Computed values

Crystal	Case	Method	Remark	Result
aqueous-phase Si–H bond scission by H2O with NH3 assistance in the Si model cluster Si(SiH3)(OH)2-H	associative pathway, 3 additional explicit waters, etchant concentration 1 mol/L	DLPNO-CCSD(T)/CBS//B3LYP-D4 plus ωB97M-V/SMD solvation	this method missed its lab check; the change with temperature is unreliable	log10 of the Eyring rate per bond in s⁻¹ (80 °C, 1 mol/L of etchant) -0.8
m-HfO2	Al(Hf)–v(O) complex, O site in a shell of 4 Hf, mean radius 2.20 Å, charge states 0 and -1 with net moments of 1 μB and 0 μB respectively, the 0 state being metastable	HSE	such values missed their lab check	relaxation energy (charge 0, from the geometry of charge -1) 1.01 eV; Huang Rhys factor (charge 0, from the geometry of charge -1) 30; effective phonon energy (charge 0, along the 0/-1 configuration coordinate) 28 meV; relaxation energy (charge -1, from the geometry of charge 0) 0.99 eV; Huang Rhys factor (charge -1, from the geometry of charge 0) 29; effective phonon energy (charge -1, along the 0/-1 configuration coordinate) 28 meV
F-decorated O vacancy near the interface of amorphous Al2O3 on amorphous InGaZn4O7	0.2 Å into the a-Al2O3 from interface 1	HSE	one site in one model; a nearby site is lower; a lower state of another sort isn't counted; a lower structure may be missing; not checked against measurements	binding energy (positive if bound) relative to interstitial F 7.0 Å into the amorphous InGaZn4O7 (Fermi level at the VBM of amorphous InGaZn4O7) 1.44 eV
SiO2 on the polar faces of GaN	added Si atom (bonded to 3 N at 1.68 to 1.70 Å; 1.3 Å into the GaN from the interface at the Ga face (0001) of GaN) at a Ga dangling bond (backed by three N) with Si in place of the Ga (charge +2; 1.3 Å into the GaN from the interface at the Ga face (0001) of GaN) in a stack	HSE	one small model of the interface	intrinsic-atomic-orbital (IAO) charge of Si (ground state) 1.51 e